Calculations on K3LiSb4O12 [R3, no. 146] with r2SCAN meta-GGA yield a density ρ of 4.35 g/cm3.
With DFT (PBE), we obtain for the lanthanum nickel silicide LaNi4Si [Cmmm, no. 65] a V/N of 14 Å3/atom.
Calculations on the strontium iron oxide Sr4Fe3O10 [I4/mmm, no. 139] with r2SCAN meta-GGA yield an E_f of -2.4 eV atom⁻¹.
With r2SCAN meta-GGA, we obtain for YMn4Ni8 intermetallic [P6/mmm, no. 191] a V/N of 13 Å3/atom.
Calculations on the lanthanum lutetium oxide LaLuO3 [Pnma, no. 62] with r2SCAN meta-GGA yield a V/N of 15 Å3/atom.
Calculations on the yttrium manganese iron oxide Y2MnFeO6 [P2_1/m, no. 11] with r²SCAN+U yield a density ρ of 5.65 g/cm3 and an energy above the convex hull of competing phases of 17 meV atom⁻¹.
Calculations on pyrophyllite (AlSi2O5(OH)) [P-1, no. 2] with r²SCAN+D4 yield a V/N of 10 Å3/atom.
With r2SCAN meta-GGA, we obtain for LiFe2O3 [P21] an E_f of -1.7 eV atom⁻¹.
With r2SCAN meta-GGA, we obtain for the sodium aluminum molybdenum oxide NaAlMo2O8 [P-3m1, no. 164] a density ρ of 3.68 g/cm3, an energy above the convex hull of competing phases of 7 meV atom⁻¹ and an E_coh per atom of 5.62 eV atom⁻¹. Experimentally, NaAlMo2O8 (monoclinic, C2/c) has a density of 3.638 g/cm³ (theoretical density from crystal structure).
Calculations on the sodium carbide Na2C2 [I4_1/acd, no. 142] with r2SCAN meta-GGA yield a high-frequency dielectric constant ε_∞ (r2SCAN) of 2.52.
With r2SCAN meta-GGA, we obtain for BaWO4 [Cmc21] an E_f of -2.8 eV atom⁻¹. Experiment gives BaWO4 (I41/a) a formation enthalpy of -1703 kJ/mol (298 K).
Calculations on the zirconium cobalt antimonide Zr6CoSb2 [P-62m, no. 189] with DFT (PBE) yield a density ρ of 7.36 g/cm3, an energy above the convex hull of competing phases of -57 meV atom⁻¹, an E_coh per atom of 5.87 eV atom⁻¹ and a DOS at E_F of 0.75 per eV per atom.